rMGGAC gives tetragonal Y3Ru2Pt (P4/mmm) (in the Y3Ru2Ni lattice) a density of states within about 0.2 eV of the Fermi energy of 0.378 states/eV per atom.